{"formula": "Fm-3m Ag(111) on P3121 AlAsO4(0001)", "xc": "r2SCAN+rVV10 with HSE06 band edges", "remark": "this method failed a lab check: a barrier's change between two metals on one substrate", "barrier height Φ_Bn [eV]": 1.14, "barrier height Φ_Bp [eV]": 5.09}
{"formula": "cubic La (111)/hexagonal MoS2 (0001) interface", "xc": "r2SCAN+rVV10 with HSE06 band edges", "remark": "this method failed a lab check: a barrier's change between two metals on one substrate", "barrier height Φ_Bn [eV]": 0.512, "barrier height Φ_Bp [eV]": 0.934}
{"formula": "Ca2N–single-layer WS2 interface", "xc": "r2SCAN+rVV10 with HSE06 band edges", "remark": "this method failed a lab check: a barrier's change between two contacts, against spectra", "barrier height Φ_Bn [eV]": 0.440, "barrier height Φ_Bp [eV]": 1.63}
{"formula": "cubic TiN (100)/trigonal Hf2N2S (0001) interface", "xc": "r2SCAN+rVV10 with HSE06 band edges", "remark": "this method failed a lab check: a barrier's change between two metals on one substrate", "barrier height Φ_Bn [eV]": 0.0567, "barrier height Φ_Bp [eV]": 1.69}
{"formula": "Al (111)–single-layer BiOBr interface", "xc": "r2SCAN+rVV10 with HSE06 band edges", "remark": "this method failed a lab check: a barrier's change between two contacts, against spectra", "barrier height Φ_Bn [eV]": -0.343, "barrier height Φ_Bp [eV]": 3.45}
{"formula": "Bi on InGaAs2(001)", "xc": "r2SCAN with HSE06 band edges", "remark": "this method failed a lab check: a barrier's change between two contacts on one III–V crystal; this method failed a lab check: a barrier's change between two nitrides or other such compounds on Si or Ge", "barrier height Φ_Bn [eV]": -0.0528, "barrier height Φ_Bp [eV]": 0.572}
{"formula": "Pm-3m ScPt3(111) on Pmc21 AlGaN2(100) [wurtzite (11-20)]", "xc": "r2SCAN+rVV10 with HSE06 band edges", "remark": "this method failed a lab check: a barrier's change between two metals on one substrate", "barrier height Φ_Bn [eV]": 2.15, "barrier height Φ_Bp [eV]": 2.24}
{"formula": "hexagonal Cd (0001)/cubic C (111) interface", "xc": "r2SCAN+rVV10 with HSE06 band edges", "remark": "this method failed a lab check: a barrier's change between two metals on one substrate", "barrier height Φ_Bn [eV]": 4.03, "barrier height Φ_Bp [eV]": 1.28}
{"formula": "R-3m Sb(0001) on R-3 MgTiO3(0001)", "xc": "r2SCAN+rVV10 with HSE06 band edges", "remark": "this method failed a lab check: a barrier's change between two metals on one substrate", "barrier height Φ_Bn [eV]": 2.76, "barrier height Φ_Bp [eV]": 2.50}
{"formula": "Fm-3m Ag(100) on Pnnm OsP2(101)", "xc": "r2SCAN+rVV10 with HSE06 band edges", "remark": "this method failed a lab check: a barrier's change between two metals on one substrate", "barrier height Φ_Bn [eV]": 0.896, "barrier height Φ_Bp [eV]": 0.481}
{"formula": "trigonal Ta2C (10-10)/cubic LaP (100) interface", "xc": "r2SCAN+rVV10 with HSE06 band edges", "remark": "this method failed a lab check: a barrier's change between two metals on one substrate", "barrier height Φ_Bn [eV]": -0.459, "barrier height Φ_Bp [eV]": 0.533}
{"formula": "tetragonal TaO2 (110)/orthorhombic K2PtS2 (011) interface", "xc": "r2SCAN+rVV10 with HSE06 band edges", "remark": "this method failed a lab check: a barrier's change between two metals on one substrate", "barrier height Φ_Bn [eV]": 0.523, "barrier height Φ_Bp [eV]": 1.88}